{"formula": "GaN (P63mc) with Zn on 1.39% of the Ga sites (6.1×10²⁰ cm⁻³)", "case": "periodic array of neutral dopants, at the undoped r2SCAN lattice, no spin-orbit coupling", "xc": "r²SCAN", "remark": "not checked against measurements", "band-unfolding weight on the Fermi surface [%]": 61, "Zn band character at EF [%]": 5.6, "Fermi-surface band character from the original atom on the dopant site, before substitution [%]": 0.3}
{"formula": "gas-phase dissociative electron attachment e⁻ + YH(vinyl)2 → YH(vinyl) + C2H3⁻", "xc": "CCSD(T)//ωB97X-D3(BJ)", "remark": "not checked against measurements", "Eth (thermochemical, 0 K) [eV]": 2.91}
{"formula": "amorphous In-Ga-Zn oxide (In:Ga:Zn = 1:3:2)", "case": "Ga atom (neighbours O at 1.83, 1.83, 1.85 and 1.90 Å; nearest metal Ga at 2.98 Å; 3.55 Å from the defect) at interstitial H (charge 0; as H on metal; nearest metals Zn at 1.7 Å, Zn at 1.9 Å, Zn at 2.7 Å, In at 2.8 Å and Zn at 2.8 Å)", "xc": "r²SCAN", "remark": "a learned potential made the glass; this form is never the stable one in HSE06", "site-projected s spin magnetisation (PAW sphere) [electrons]": -0.001, "spin-up minus spin-down p occupancy of the atom's PAW sphere [electrons]": 0.000, "on-site d spin population (PAW sphere) [electrons]": 0.002}
{"formula": "gaseous MoCp2Cl", "case": "name: chlorobis(cyclopentadienyl)molybdenum", "xc": "ωB97X-D3(BJ)", "stockholder (Hirshfeld) charge on Mo [e]": 0.41, "Hirshfeld (stockholder) charge per cyclopentadienyl fragment [e]": -0.03, "stockholder (Hirshfeld) charge on Cl [e]": -0.34, "Hirshfeld spin population on the Mo atom": 0.76, "Hirshfeld spin population on each cyclopentadienyl ligand": 0.07, "Hirshfeld spin population on the Cl atom": 0.09}
{"formula": "V₃PN", "sg": "Cmcm", "xc": "r²SCAN", "remark": "not checked against measurements", "V s-state weight in the summed PDOS at EF [%]": 1, "V p contribution to the projected density of states at the Fermi level [%]": 1, "V d-orbital share of the PDOS at EF [%]": 90, "P p contribution to the projected density of states at the Fermi level [%]": 3, "P d-orbital share of the PDOS at EF [%]": 1, "N p contribution to the projected density of states at the Fermi level [%]": 2}
{"formula": "H-occupied O vacancy in amorphous In-Ga oxide with In:Ga = 1:5", "case": "one H–Ga bond (1.69 Å) and one H–In bond (1.98 Å), first O neighbour of H at 2.54 Å, defect in the +1 charge state", "xc": "r²SCAN", "remark": "a learned potential made the glass; this method's wavenumbers just missed their lab check", "top harmonic frequency among the H vibrations [cm⁻¹]": 1601, "QB(H) [e]": -0.47}
{"formula": "isolated system of one neutral palladium atom and one neutral tungsten atom", "case": "lowest state found, referenced to the free atoms", "xc": "scalar-relativistic MP2", "remark": "not checked against measurements; lacks spin-orbit coupling, which matters here", "two-body interaction energy at 1.1 Å separation [eV]": 142.2, "two-body interaction energy at 1.2 Å separation [eV]": 86.49, "two-body interaction energy at 1.3 Å separation [eV]": 52.16, "two-body interaction energy at 1.4 Å separation [eV]": 30.96, "two-body interaction energy at 1.5 Å separation [eV]": 17.69, "two-body interaction energy at 1.6 Å separation [eV]": 9.595}
{"formula": "hydrolysis of the Si–O bond in the SiO₂ cluster model Si(OH)₃-OSi(OH)₃ by H2O in aqueous solution", "case": "associative route in pure H₂O, 4 explicit waters in addition to the reactants", "xc": "ωB97M-V/SMD//B3LYP-D4", "remark": "this method missed its lab check", "ΔE_elec of the reactant complex vs. separated reactants [kJ mol⁻¹]": -74.4, "electronic energy of TS1 (Si–O bond formation and 2 H transfers) relative to the separated reactants [kJ mol⁻¹]": -3.7, "electronic energy of the intermediate (IM, adduct) relative to the separated-reactant asymptote [kJ mol⁻¹]": -6.8, "ΔE(TS2, Si–O cleavage + H transfer) vs. separated reactants [kJ mol⁻¹]": 0.3, "E_elec(PC) rel. to isolated reactants [kJ mol⁻¹]": -56.1}
{"formula": "a-MoO₃ surface (4.1 OH nm⁻²) representing the native oxide of molybdenum", "case": "MoOF4 adsorbed, 1.46 nm² slab cell, gas phase at 10 Pa", "xc": "transition-state theory on optB88-vdW//r²SCAN+rVV10", "remark": "not checked against measurements; one patch of a glass that a learned potential made", "log10 of the equilibrium fractional coverage by the intact molecule at 250 °C, ignoring reactions": -4.0}
{"formula": "interstitial N at the coincidence interface of Pnma NiSi(010) with two sheets of graphene", "case": "1 solute per 1.13 nm², 4:21 surface-cell coincidence, twist 12.6°, graphene strain 2.4% and 1%", "xc": "rev-vdW-DF2", "remark": "the same calculation in r2SCAN missed its lab check; an idealized interface, with no sites tried inside the graphene", "Rice-Wang change in cleavage work per impurity atom (negative when embrittling), impurity left on the NiSi side of the cleaved interface [eV]": 0.03}
{"formula": "single H atom inserted into amorphous Ir₄₅Ta₅₅", "case": "one structural model, bottleneck (highest saddle) of the easiest percolating pathway, distances to Ta: 1.80, 1.80, 1.83 Å", "xc": "r²SCAN", "remark": "a learned potential made the glass", "imaginary vibrational frequency of H in the fixed host (lowest of three modes) [cm⁻¹]": 443, "median of the three hydrogen vibration frequencies in the frozen-host approximation [cm⁻¹]": 1712, "ν_max of the three H modes (host fixed) [cm⁻¹]": 1857}
{"formula": "an extra Ge atom in organosilicate glass (SiCOH) with two methyl groups to three Si", "case": "mean over cells' lowest sites", "xc": "DD-PBE0 on r²SCAN geometries", "remark": "not checked against measurements; the glass is a bond-switching model", "(+2/+1) level relative to the valence band maximum [eV]": 3.96, "(+1/0) level relative to the valence band maximum [eV]": 4.05}